DFT results

We ran r²SCAN on GaIn3P4 [P-4m2, No. 115] and found that its lowest optical phonon at the zone centre (negative if imaginary) is 62.14 cm⁻¹.

We ran r²SCAN on AuRb4Br3 [Cmmm, No. 65] and found that its lowest optical phonon at the zone centre (negative if imaginary) is 27.42 cm⁻¹.

We ran MACE-MPA-0 (machine-learned potential) on AlGa4Sb5 [Imm2, No. 44] (shear strain of +2.25% between the [001] and [010] directions) and found that its lowest optical phonon at the zone centre (negative if imaginary) is 46.01 cm⁻¹.

When GeSi3 [P2/m] is calculated with GGA-PBEsol, the lowest optical phonon at the zone centre (negative if imaginary) is 78.23 cm⁻¹, the mean lattice thermal conductivity at 300 K is 52.38 W/(m K) and the mean lattice thermal conductivity at 300 K with a single isotope of each element is 58.10 W/(m K). In the lab, Si0.75Ge0.25 (alloy, amorphous) shows a thermal conductivity of 0.76 W/(m K) (298 K, cross-plane, sputtered film).